First-principles data

- Ir(111) slab with a p(2×2) array of O adatoms in threefold fcc positions (¼ monolayer), F atom (in C4F5; bonded to C; F-C 1.30 Å) of reacted hexafluorobutadiene (split into F (on Ir) and C4F5 (on Ir and O)), at a coverage of 0.98/nm²: r2SCAN on r2SCAN+rVV10 geometries (remark: other products may be lower) net Bader charge of the fluorine atom in the ground state -0.62 e, Bader charge on F in the core-hole state, including the charge of the hole 0.05 e, Bader electrons gained by the adsorbate upon core-hole creation (overestimates the charge transfer) 0.78
- amorphous In-Zn oxide (In:Zn = 1:3), metal atom (of those within 4 Å) whose 1s level changes most at an O vacancy (charge +2): r2SCAN ΔSCF (remark: not checked against measurements; a learned potential made the glass; some sites include a lasting rearrangement of the glass) 1σ scatter in ΔEB(Zn 2p) over 15 sites where the atom is Zn 0.21 eV
- gaseous ZnCl2(SMe2), name: dichloro(dimethyl sulfide)zinc: ωB97M-V without VV10//ωB97X-D3(BJ) (remark: not checked against measurements) average static electronic dipole polarizability 14.8 Å3
- methylated amorphous SiO2 (a model of SiOCH), with 2.8 Si-CH3 and 1.4 OH per nm², H2 adsorbed on a full inhibitor layer of hexafluoroacetylacetone (enol) (bound by Hhfac + OH* → C5HO2F6* + H2O; 0.7 per nm²), 1.45 nm² cell, gas at 10 Pa: transition-state theory on rev-vdW-DF2//r2SCAN+rVV10 (remark: r2SCAN+rVV10 missed its lab check on layers' densities and losses; one patch of a glass that a learned potential made; the slab may have a lower form) log10 of the equilibrium fractional coverage by the intact molecule at 250 °C, ignoring reactions -7.3